- fluorinated MgO(111), with 13.1 F per nm², reaction Mg* + 2 F* + Al(CH3)3(g) → Mg vacancy + MgF(CH3)(g) + AlF(CH3)2(g) at a top Mg atom (originally bonded to 3 O and 3 F), 1.22 nm² cell: ωB97M-V//r2SCAN+rVV10 (remark: r2SCAN+rVV10 missed its lab check on which materials etch) overall energy of reaction per atom etched 6.81 eV
- fivefold site of ScF3(100), reaction Sc* + 3 F* + 2 C2H6(g) → Sc vacancy + ScF(C2H5)2(g) + 2 HF(g) at a top Sc atom (originally bonded to 5 F), 1.62 nm² cell: HSE06-D3(BJ)//r2SCAN+rVV10 (remark: r2SCAN+rVV10 missed its lab check on which materials etch; includes a rearrangement of the surface; the vacancy's form may be peculiar to r2SCAN+rVV10) overall energy of reaction per atom etched 10.93 eV
- bulk InF3 (R-3c), etch reaction InF3(s) + 3 H2O(g) → In(OH)3(g) + 3 HF(g): RPBE//r2SCAN+rVV10 (remark: only r2SCAN+rVV10 has a lab check's verdict) overall energy of reaction per atom etched 2.84 eV
- bulk CuCl2 crystal (C2/m), etch reaction CuCl2(s) + Hacnac(g) → CuCl(acnac)(g) + HCl(g) (acnac = 4-iminopent-2-en-2-olate): HSE06-D3(BJ)//r2SCAN+rVV10 (remark: only r2SCAN+rVV10 has a lab check's verdict) overall energy of reaction per atom etched 1.56 eV